Task: estimate the DFT (r2SCAN) result for an O atom (bonded to 3 Ga; 3.66 Å from the defect) at interstitial H (charge -1; as H on metal; nearest metals Ga at 1.5 Å, Zn at 2.7 Å, Ga at 2.8 Å, Ga at 3.0 Å and In at 3.0 Å) in a-InGaZnO4 (low density, 5.24 g/cc) (remark: not checked against measurements; a learned potential made the glass; usually not the lowest form at this charge; without the cell's charged background, about 0.2 eV higher per unit of positive charge; with the core hole its sign may differ).
Answer: initial-state O 1s core-level binding energy shift relative to the O average in the defect-free film 0.77 eV and initial-state O 1s core-level shift (CLS) from the same atom's binding energy in the pristine structure 0.30 eV